Computed values

monoclinic ZrO2 (space group P21/c), C on O's site next to Cl on O's site, charge 0, spin 1/2, on the O site with 4 Zr at a mean 2.21 Å and the O site with 3 Zr at a mean 2.09 Å, about C1 symmetry, nucleus: Zr with 5 O at 2.06 to 2.26 Å, 1 C at 2.31 Å and 1 Cl at 2.43 Å, 2.31 Å from the atom with the most spin | HSE06 (remark: this charge is never the stable one) | N$_f$↑ − N$_f$↓ in the atom's PAW sphere 0.001 electrons